Simulation summary

Crystal  Space group  System  Functional  Largest lasting moment of a d shell in the paramagnet [μB]  Largest instantaneous moment of a d shell [μB]  Mass enhancement of the quasiparticles
cubic Ta-Ru-Co-Mg compound TaRuCoMg  F-43m, cubic  -  PBEsol+DMFT  0.067  1.409  1.248
monoclinic ZrTaVSi6 (zirconium tantalum vanadium silicide)  P2, monoclinic  -  PBEsol+DMFT  0.168  1.855  1.104
cubic AgNiP (silver nickel phosphide)  F-43m, cubic  -  PBEsol+DMFT  0.122  1.011  1.419
hexagonal ZrTiB4 (zirconium titanium boride)  P6/mmm, hexagonal  1 + 1 superlattice  PBEsol+DMFT  0.000  1.546  1.051